DFT results

When single Mg atom on freestanding InSe monolayer with one Se vacancy in the top Se layer (TS for passing through the sheet) is calculated with r²SCAN+rVV10, the energy cost of deforming the sheet is 2.08 eV.
When gaseous ZrCl2(NMe2)2 (name: dichlorobis(dimethylamido)zirconium) is calculated with ωB97M-V without VV10//ωB97X-D3(BJ) (remark: not checked against measurements), the mean static electronic polarisability is 21.0 Å3.
We ran optB88-vdW//rev-vdW-DF2 on the reaction cyclo[C(CH(CH2)(CH3))CHCHC(CH3)CHCH]* → cyclo[C(C(CH2)(CH3))CHCHC(CH3)CHCH]* + H* on Ru(10-15) (remark: the same calculation in rev-vdW-DF2 missed its lab check) and found that its transition-state energy relative to the adsorbed reactant is 0.44 eV.
When the polar Pca2₁ phase of Hf0.5Zr0.5O2 with 6.25 cat.% Ho and compensating vacancies on 1.56% of O sites (zero stress, one Hf15Zr15Ho2O63 special quasirandom structure (SQS)) is calculated with r2SCAN, the mean static dielectric constant at fixed strain is 23.6, the static k value along the long a-axis at fixed strain is 20.4, the static dielectric tensor component ε_22 at constant strain is 25.0 and the ε_33^S (static, polar axis c) is 25.3.
When substitutionally doped 2H-MoSe2 (P63/mmc, Cl on Se, site fraction 6.25%, N_Cl = 2.0×10²¹ cm⁻³) (layered bulk crystal, periodic neutral dopants, pristine r2SCAN+rVV10 cell, no SOC) is calculated with r²SCAN on r²SCAN+rVV10 geometries (remark: not checked against measurements), the Cl character of the CBM is 2.8 % and the energy of the minority-spin conduction band edge relative to the majority-spin edge is 0.049 eV.
When gas-phase OH⁺ formation via e⁻ + Bi(OH)2 → Bi(OH) + OH⁺ + 2e⁻ is calculated with CCSD(T)//ωB97X-D3(BJ) (remark: not checked against measurements), the minimum energy thermochemically required for the reaction at 0 K is 15.63 eV.
When the etch reaction CuI(s) + 2 CO(g) → CuI(CO)2(g) of bulk CuI [F-43m] is calculated with HSE06-D3(BJ)//r²SCAN+rVV10 (remark: only r2SCAN+rVV10 has a lab check's verdict), the overall energy of reaction per atom etched is 0.70 eV.
When a substitutional nitrogen impurity (N_O) in an amorphous oxide of In and Ga in the atomic ratio 1:5 (relative to half a molecule each of N2 and O2, electron chemical potential at the CBM, O site originally bonded to Ga at 1.84, 1.84 and 1.92 Å) is calculated with HSE06 (relaxed in HSE06) (remark: a learned potential made the glass; not checked against measurements, and a related check on crystals missed; one site in one model), the ΔE_f (charge 0) is 4.28 eV and the ΔE_f (charge -1) is 3.06 eV.
When the gas-phase dissociation HfCl2(NEt2)⁺ (rearranged) → HfCl2 + NEt2⁺ (rearranged) is calculated with ωB97M-V//ωB97X-D3(BJ) (remark: not checked against measurements), the dissociation energy (T = 0 K) is 2.72 eV.
We ran r2SCAN on nickel monosilicide [Pnma] (MnP-type, b < a < c, uniaxial strain perpendicular to (100), transverse lattice vectors fixed) and found that its lowest normal-mode frequency of a small supercell at tensile strain ε = 18% (centre-of-mass translations omitted, negative for an unstable mode) is 1.98 THz.
When OH-covered anatase TiO2(001) with 4.7 nm⁻² on-top OH, after one-for-one Cl-for-OH exchange of 3.1 OH nm⁻² (1.28 nm² surface cell) is calculated with r²SCAN+rVV10, the mean Bader charge before modification of surface Ti bonded to 1 Cl of the added atoms is 2.31 e, the mean net atomic charge (Bader) after modification, surface Ti with 1 added Cl neighbours is 2.27 e, the mean interatomic distance, prior to modification, along the Ti–O back bonds that stay intact, for surface Ti binding 1 added Cl is 1.916 Å and the mean bond distance from surface Ti carrying 1 added Cl to its back-bonded O neighbours, intact bonds, after modification is 1.916 Å.
We ran scalar-relativistic r²SCAN on a free pair of neutral sodium and copper atoms (lowest of the calculated electronic states) and found that its HOMO level at 1.6 Å separation is -4.26 eV, its HOMO level at 1.8 Å separation is -4.39 eV, its HOMO level at 2 Å separation is -4.27 eV and its HOMO level at 2.2 Å separation is -4.00 eV.
We ran rev-vdW-DF2 on SiH2I2 adsorption on Si-terminated MnP-type RhSi(011), axes ordered b < a < c (remark: some starts fell apart, so it may be short-lived) and found that its ΔZPVE on adsorption is -0.02 eV, its net atoms-in-molecules (AIM) charge of the adsorbate is 0.09 e, its ΔWF on adsorption, 1.58 nm² per adsorbate is -0.40 eV and its maximum harmonic vibrational wavenumber of the adsorbate is 2161 1/cm.
When Al on Zn's site next to a vacancy of Zn in InGaZnO4 [P2/m] (Ga and Zn ordered in rows, charge 0, spin 1/2, about C1 symmetry, nucleus: O with 3 In at 2.10 Å, 3.1 Å from the atom with the most spin) is calculated with HSE06 (remark: this charge is never the stable one), the p-orbital spin population in the atom's PAW sphere is 0.028 electrons.
We ran LAK on NaTl-type LiZn [Fd-3m] (remark: not checked against measurements) and found that its product of bulk resistivity and electron mean free path, ρ₀λ, for constant mean free path is 8.42 ×10⁻¹⁶ Ω m².
When the proton dissociation step [Ru(NH3)2(H2O)4]^3+ <=> [Ru(NH3)2(OH)(H2O)3]^2+ + H^+ in water is calculated with ωB97M-V/SMD//B3LYP-D4 with 12 explicit outer waters (remark: this method missed its lab check; the method's mean absolute error on like measurements is 1.6 log units), the negative base-10 logarithm of the acid dissociation constant at 25 °C is 2.1 and the ΔG° of reaction at 25 °C is 12.0 kJ/mol.